Compound; System; Functional; Remark; Impurity-induced excess boundary resistance (resistance × area) [fΩ m²]; RA [fΩ m²]; R̄ [%]; G/A (Landauer) [×10¹⁵ S/m²]
Si at the Σ5 (310)[001] symmetric tilt grain boundary in bcc W; interstitial site, solute coverage 3.15 atoms/nm²; LAK + Landauer transport; "the same calculation in r2SCAN missed its lab check on pure metals' clean boundaries; the solute changed the boundary's structure; the functionals differ widely on the added resistance; may not be converged"; -0.13; 1.15; 46.9; 0.4070
F at the Σ7 (321)[-111] symmetric tilt grain boundary in fcc Cu; substituting for Cu, 4.18 solute atoms per nm²; r2SCAN + Landauer transport; "this method missed its lab check on pure metals' clean boundaries; may not be converged"; 0.461; 0.618; 41.4; 0.6699
Mo at the Σ3 (111)[1-10] symmetric tilt grain boundary (coherent twin) in fcc Ir; substituting for Ir, 3.12 solute atoms per nm²; r2SCAN + Landauer transport; "this method missed its lab check on pure metals' clean boundaries; may not be converged"; 0.173; 0.271; 33.8; 1.249
W-doped Σ17(530)[001] symmetric tilt grain boundary in bcc Mo; sitting substitutionally on Mo positions, solute excess counted as 1.15 solute atoms per nm²; r2SCAN + Landauer transport; "this method missed its lab check on pure metals' clean boundaries; the solute hardly binds there; the solute's site lies off the boundary plane; may not be converged"; 0.011; 0.872; 51.1; 0.5859
Mg at the Σ3 (112)[1-10] symmetric tilt grain boundary in fcc Rh; substituting for Rh, 2.83 solute atoms per nm²; PBEsol + Landauer transport; "the same calculation in r2SCAN missed its lab check on pure metals' clean boundaries; may not be converged"; 0.103; 0.488; 52.9; 1.083
boron occupying interstitial sites at the (110) twin boundary of MnP-structured NiSi; solute coverage 1.47 atoms/nm²; PBEsol + Landauer transport; "the same calculation in r2SCAN missed its lab check on pure metals' clean boundaries; may not be converged"; 0.39; 1.54; 48.7; 0.3168
F at the Σ3 (111)[1-10] symmetric tilt grain boundary (coherent twin) in fcc Al; substituting for Al, 7.24 solute atoms per nm²; LAK + Landauer transport; "the same calculation in r2SCAN missed its lab check on pure metals' clean boundaries; the solute hardly binds there; the solute's site lies off the boundary plane; the solute changed the boundary's structure; may not be converged"; 0.899; 1.03; 58.6; 0.5669
Ta substituting for Cu at the (112)[1-10] symmetric tilt grain boundary in θ-CuAl2; 1.21 solute atoms per nm²; r2SCAN + Landauer transport; "this method missed its lab check on pure metals' clean boundaries; may include another fault beside the boundary; a lower structure may exist; may not be converged"; 0.288; 0.876; 46.6; 0.5314
F at the (11-24)[1-100] symmetric tilt boundary in hexagonal close-packed Ru; sitting substitutionally on Ru positions, solute excess counted as 3.1 solute atoms per nm²; LAK + Landauer transport; "the same calculation in r2SCAN missed its lab check on pure metals' clean boundaries; may not be converged"; 0.128; 0.877; 60.8; 0.6931
Ru substituting for Ti at the (131) twin boundary in C54 TiSi2; 2.74 solute atoms per nm², with a the shortest axis and c the longest; LAK + Landauer transport; "the same calculation in r2SCAN missed its lab check on pure metals' clean boundaries; may not be converged"; 0.82; 2.73; 63.2; 0.2311
W substituting for Ni at the Σ5 (210)[001] symmetric tilt grain boundary in CsCl-type NiAl; 2.73 solute atoms per nm²; r2SCAN + Landauer transport; "this method missed its lab check on pure metals' clean boundaries; the solute changed the boundary's structure; may not be converged"; 0.426; 1.24; 55.8; 0.4493
Al-site Cu in the Σ5 (210)/[001] symmetric tilt GB of RuAl with the CsCl structure; solute coverage 0.84 atoms/nm²; r2SCAN + Landauer transport; "this method missed its lab check on pure metals' clean boundaries; may not be converged"; -0.060; 1.75; 70.0; 0.4007